First-principles data

N at the [1-100](11-24) STGB in hcp Ru (tilt axis [1-100], boundary plane (11-24)) (preferred interstitial site, areal solute density 1/0.65 nm⁻²) was studied in r2SCAN (remark: this method missed its lab check), where its solute binding energy relative to an interstitial site in bulk Ru, negative if bound equals -1.81 eV.